Computed values

Pb-alloyed RP Sr₃Ti₂O₇ (4 Sr → Pb per 2 f.u.) (lowest arrangement found, stress-free, space group C2/m, the ideal Ruddlesden-Popper cell's axes a ≤ b) was studied in PBEsol on r2SCAN+rVV10 geometries (remark: not checked against measurements; functionals give different space groups), where its mean Born effective charge of Pb along a equals 3.74 e, its mean Born effective charge of Pb along b equals 2.94 e, its mean Born effective charge of Pb along c equals 3.36 e, its mean Born effective charge of Sr along a equals 2.61 e, its mean Born effective charge of Sr along b equals 2.61 e and its mean Born effective charge of Sr along c equals 2.96 e.